crystal & space group & system & theory & remark & result \\
\hline
one F atom replacing one O atom in amorphous In-Zn oxide (In:Zn atomic ratio 2:1) & - & 4-fold O site, pre-defect In–O distances 2.13/2.17/2.18/2.24 Å & HSE06 & a learned potential made the glass; not checked against measurements; one site in one model & reaction energy of filling the O vacancy (negative if favourable) (from ½F2, charge +2 when empty and +1 when filled, Fermi level at the conduction band minimum) -3.26 eV \\
aqueous conversion of [Hf(HPO4)(OH)4(H2O)]²⁻ (octahedral, singlet, ligand bound by 1 phosphoryl O, protonated at phosphoryl O) to [Hf(H2PO4)(OH)5]²⁻ (octahedral, singlet, ligand bound by 1 phosphoryl O, protonated at phosphoryl O ×2) & - & balanced by liquid water; ligand, in any protonation state: phosphate & ωB97M-V/SMD//B3LYP-D4 with 12 explicit outer waters and a learned potential's vibrations & not checked against measurements; unsure by about 10 kJ/mol & standard Gibbs energy change at 25 °C 13.0 kJ/mol \\
non-crystalline RuO$_{2}$ skin on Ru(0001) carrying 3.8 OH groups per nm² (native oxide of ruthenium, modelled) & - & reaction O-H* + Hf(NMe2)4 → O-Hf(NMe2)3* + HNMe2 (Hf(NMe2)4 = tetrakis(dimethylamido)hafnium) at a full inhibitor layer of (dimethylamino)trimethylsilane (bound by SiMe3(NMe2) + H* → SiC3H9* + C2H7N; 2.5 per nm²), less one molecule per cell,, A = 1.57 nm² per cell & optB88-vdW//r2SCAN+rVV10 & not checked against measurements; its electronic state is in doubt; one patch of a glass that a learned potential made & reaction energy (from the separated reactants to the adsorbed products) -2.68 eV; reaction energy (from the separated reactants to the separated products) -2.65 eV \\
a Ge dangling bond (backed by three Ge) near the interface of GeO2 on Ge(001) & - & 0.9 Å into the Ge from interface 1, total charge 0, reaction: Ge-H + HF → Ge-F + H2 & r2SCAN & one path at one site in one model; not checked against measurements & energy of the initial state relative to the neutral passivated site alone and HF in the gas -0.25 eV; energy of the transition state relative to the neutral passivated site alone and HF in the gas 1.46 eV; energy of the final state relative to the neutral passivated site alone and HF in the gas 0.04 eV; reaction energy from separated reactants to separated products -0.05 eV \\
third intermediate in the aqueous cleavage of the Si-O bond of Si(OH)2-O in the ring Si(OH)2O(SiH2O)4 (a cluster model of SiO2) by HF with H3O⁺ & - & 3 further explicit waters, etchant at 1 mol/L, its parts already together, associative path; at this point: adduct & ωB97M-V/SMD//B3LYP-D4 & - & Si-O Wiberg bond order (bond to the leaving group) 0.38; intrinsic atomic orbital charge on the central Si 1.93 e; intrinsic atomic orbital charge on the leaving O -0.85 e; Si-F Wiberg bond order (new bond) 0.53 \\
HCOOH on Si$_{0.5}$Ge$_{0.5}$(100)-(2×1):Cl, one Cl on every dimer atom & - & intact molecule, surface coverage 0.82 nm^-2 & r2SCAN+rVV10 & one random arrangement of the alloy & deformation energy of the surface 0.21 eV; deformation energy of the adsorbate 0.04 eV; interaction energy of the deformed adsorbate and surface -0.71 eV; nonlocal dispersion term of the adsorption energy -0.23 eV; zero-point energy change on adsorption 0.04 eV; highest harmonic wavenumber of the adsorbate 3422 cm-1 \\
Ge & Fd-3m & in shear on (110) along [001], other stresses relaxed & r2SCAN & not checked against measurements & engineering shear strain at the peak stress 28 % \\
α-quartz SiO$_{2}$ & P3$_{2}$21, trigonal & substitutional vanadium on the silicon site, total magnetic moment 0 μB for q = +1 and 1 μB for q = 0 & r2SCAN + one-dimensional multiphonon theory with HSE06 coupling & other routes probably dominate; such values missed their lab check badly, and real capture can be far faster & direct multiphonon capture cross-section at 300 K (hole capture at charge 0) 1.3e-24 cm² \\
amorphous-phase InGaZnO$_{4}$ & - & In atom (bonded to 6 O; 3.78 Å from the defect) at interstitial H (charge -1; as H on metal; nearest metals Ga at 1.6 Å, Ga at 2.1 Å, Zn at 3.3 Å, In at 3.3 Å and Ga at 3.3 Å) & r2SCAN & such values missed their lab check, which had only other elements; a learned potential made the glass; usually not the lowest form at this charge & quadrupole coupling C_Q of ¹¹⁵In 297 MHz; field-gradient asymmetry η 0.43 \\
monoclinic HfO$_{2}$ & - & point defect Ir$_{\mathrm{i}}$, net magnetization 1 μB (q = 0), 0 μB (q = -1), metastable geometry for q = 0 & HSE06 & one charge is never the lowest (negative U); the host also self-traps holes; such values missed their lab check & emission width at 0 K (hole capture at charge -1) 0.46 eV \\
surface-bound SiBr$_{3}$N(CH$_{3}$)$_{2}$ on silicon-terminated C54-TiSi$_{2}$(111) & - & - & detailed balance with unit sticking on optB88-vdW//rev-vdW-DF2 & the same calculation in rev-vdW-DF2 missed its lab check on binding energies & log10 of the desorption rate constant in s⁻¹ (200 °C) 9.8; log10 of the desorption rate constant in s⁻¹ (300 °C) 11.2; log10 of the desorption rate constant in s⁻¹ (400 °C) 12.2 \\
amorphous In-Ga-Zn oxide (In:Ga:Zn = 10:1:1) & - & In atom (bonded to 6 O at 2.05 to 2.28 Å), defect-free, quenched sample 2 & r2SCAN with semicore states & such values missed their lab check, which had only other elements; a learned potential made the glass & quadrupole coupling C_Q of ¹¹⁵In -331 MHz \\
the gas-phase dissociative ionization e⁻ + RhI(CO)3 → Rh(CO)3⁺ + I + 2 e⁻ & - & - & ωB97M-V//ωB97X-D3(BJ) & not checked against measurements & thermochemical threshold energy at 0 K 9.94 eV \\
dissociative electron attachment to gas-phase W(NH$_{2}$)$_{3}$ producing W(NH$_{2}$)$_{2}$⁻ and NH$_{2}$ & - & - & ωB97M-V//ωB97X-D3(BJ) & not checked against measurements & thermochemical threshold energy at 0 K 3.35 eV \\
Zn(C$_{2}$H$_{5}$)* + H* → Zn* + C$_{2}$H$_{6}$* on the Mo(110) surface & - & - & optB88-vdW//rev-vdW-DF2 & the same calculation in rev-vdW-DF2 missed its lab check; only an estimate, as no saddle converged & activation barrier from the separately adsorbed reactants 1.10 eV \\
ordered Hf$_{0.5}$Zr$_{0.5}$O$_{2}$ & Cmmm, orthorhombic & point defect Ge$_{\mathrm{Zr}}$ & DD-RSH-CAM & - & lowest stable charge -2 e \\
H interstitial in amorphous In-Ga-Zn-O (In:Ga:Zn = 3:1:1) & - & mean across samples, E$_{F}$ at CBM, reservoir ½H$_{2}$ & HISS & a learned potential made the glass; the activation energy is too high, to judge by measurements & lowest formation energy plus long-range migration barrier (charge +1) 0.42 eV \\
gaseous Ta(NtBu)Br & - & name: bromo(tert-butylimido)tantalum & PBE0-D3(BJ)//ωB97X-D3(BJ) & not checked against measurements & anion vertical detachment energy 1.81 eV \\
amorphous oxide of In and Ga in the atomic ratio 1:1 & - & O atom (of a hydroxyl; neighbours In at 2.07 Å (which has 4 O), In at 2.18 Å (5 O); H at 0.981 Å; 0.98 Å from the defect) at interstitial H (charge +1; as a hydroxyl; nearest metals In at 2.6 Å, In at 2.7 Å, Ga at 2.8 Å, In at 2.8 Å and Ga at 2.9 Å) & r2SCAN & not checked against measurements; a learned potential made the glass; without the cell's charged background, about 0.2 eV higher per unit of positive charge; with the core hole its sign may differ & initial-state O 1s binding-energy shift (relative to its element's mean in the defect-free film) 0.68 eV; initial-state O 1s binding-energy shift (relative to the same atom without the defect) 1.78 eV \\
decomposition of chemisorbed or physisorbed NH$_{3}$ to surface-bound NH$_{2}$ and H on Al/Sc-terminated Al$_{3}$Sc(111) & - & - & rev-vdW-DF2 & - & N-H distance in the transition state (breaking bond) 1.32 Å; magnitude of the transition state's imaginary frequency (rigid slab) 1324 cm-1; net Bader charge on the adsorbate in the transition state -0.70 e; zero-point correction to the forward barrier -0.18 eV \\
Si-Si scission by HF(aq) (Si model cluster: SiH$_{2}$(SiH$_{3}$)-SiH$_{3}$) & - & 3 additional explicit water molecules, 1 M etchant, direct pathway without adduct formation & r2SCAN-D4/SMD//B3LYP-D4 & this method missed its lab check; the change with temperature is unreliable & log10 of the Eyring rate per bond in s⁻¹ (80 °C, 1 mol/L of etchant) -3.6 \\
F⁻ attack on Si(OH)$_{3}$-CH$_{2}$SiH$_{3}$ (a cluster representing SiC or SiCO) with Si–C cleavage in water & - & no further explicit waters, etchant at 1 mol/L, associative path & ωB97M-V/C-PCM//B3LYP-D4 & this method missed its lab check; the change with temperature is unreliable; B3LYP-D4 and ωB97M-V disagree, so the saddle may be misplaced; with so few waters the separated reactants lie too high, so the etchant seems too reactive & log10 of the Eyring rate per bond in s⁻¹ (80 °C, 1 mol/L of etchant) 0.4 \\
NbCl5 adsorbed on bare Co(0001) & - & coverage 1.19 per nm², intact & vdW-DF2 & - & shortest bond from adsorbate Nb to surface Co 2.51 Å \\
gas-phase dissociation Nb(NEt2)2⁻ → Nb(NEt2)⁻ + NEt2 & - & - & ωB97M-V//ωB97X-D3(BJ) & not checked against measurements & dissociation energy at 0 K 3.38 eV \\
WO$_{3}$ & P2$_{1}$/c, monoclinic & point defect K$_{\mathrm{i}}$ & r2SCAN & - & distance from the K atom to its nearest neighbour, O (charge +1) 2.45 Å \\
gas-phase reaction Ir(iPr-amd)(CO)2 + H2 → IrH(CO)2 + HiPr-amd & - & iPr-amd: N,N'-diisopropylacetamidinato & transition-state theory on ωB97M-V//PBE0-D3(BJ) & not checked against measurements; the saddle lies below the separated products; oxidative addition wasn't searched & log10 of the rate per molecule in s⁻¹ under 100 Pa of the co-reactant (200 °C) -8.8; log10 of the rate per molecule in s⁻¹ under 100 Pa of the co-reactant (300 °C) -5.8; log10 of the rate per molecule in s⁻¹ under 100 Pa of the co-reactant (400 °C) -4.4 \\
Si-doped antipolar orthorhombic Pbca HfO$_{2}$ with 6.25% of the cation sites occupied by Si & - & zero pressure, one Hf$_{30}$Si$_{2}$O$_{64}$ SQS & r2SCAN+rVV10 & - & volume per cation site 32.48 Å³ \\
adsorbate-free Cu(111) paired with AlN(0001) bearing one NH$_{2}$ or NH$_{3}$ on each surface Al atom in a 3:1 ratio & - & initial uptake of HfCl4 after the inhibitor butylphosphonic acid (100 Pa; a full layer wherever it stays), gas-phase precursor at a pressure of 10 Pa & transition-state theory on rev-vdW-DF2//r2SCAN+rVV10 (no better than guessing on published processes) & this method missed its lab check on sticking probabilities; first steps on ideal surfaces, not a film's selectivity; the limits are for a further step that takes 1 s or no time; this approach missed its lab check on selectivity; uptake on Cu(111) is rough & lower limit of log10 of the uptake rate on Cu(111) over that on AlN (150 °C) -18.9; lower limit of log10 of the uptake rate on Cu(111) over that on AlN (250 °C) -17.5; lower limit of log10 of the uptake rate on Cu(111) over that on AlN (350 °C) -16.5; upper limit of log10 of the uptake rate on Cu(111) over that on AlN (150 °C) -12.3; upper limit of log10 of the uptake rate on Cu(111) over that on AlN (250 °C) -9.7; upper limit of log10 of the uptake rate on Cu(111) over that on AlN (350 °C) -7.8 \\
gaseous GeMeI2 & - & name: diiodo(methyl)germanium & ωB97M-V//ωB97X-D3(BJ) & - & change in the cation's energy on relaxing from the neutral's geometry -0.90 eV; change in the anion's energy on relaxing from the neutral's geometry -0.87 eV \\
acid hydrolysis of the Ta–O bond in the Ta$_{2}$O$_{5}$ cluster model TaO(OH)$_{2}$-OTaO(OH)$_{2}$ by aqueous H$_{3}$O⁺ & - & 1 M etchant, +4 explicit H2O, hydrolytic cleavage & ωB97M-V/C-PCM//B3LYP-D4 & this method missed its lab check; includes the metal's uptake of water; the metal may hold too few waters; forms with a further bridge, which can be much lower, were left out & Gibbs energy of the reactant complex relative to the separated reactants (25 °C) -124.7 kJ/mol; Gibbs energy of the transition state relative to the separated reactants (Ta-O breaks, 25 °C) -29.1 kJ/mol; Gibbs energy of the product complex relative to the separated reactants (25 °C) -49.5 kJ/mol \\
vitreous Zr$_{2}$Al$_{2}$O$_{7}$ & - & one H2O molecule, most stable site in a single supercell, center 2.37 Å from the nearest unperturbed host atom, shortest guest–host distance d(H–O) = 1.56 Å & r2SCAN+rVV10 & not checked against measurements; a learned potential made the glass; for the intact gas, which may also react with the glass & solution energy (from the free gas, negative if bound) -0.69 eV; zero-point correction to the solution energy 0.13 eV \\
MgO & Fm-3m & Co on Mg's site, in its lowest form at each charge & HSEsol & the spin is unsure; not checked against measurements & isotropic principal value of the elastic dipole (positive if it expands the crystal) (charge +1, Fermi level at the valence band top) -4.3 eV \\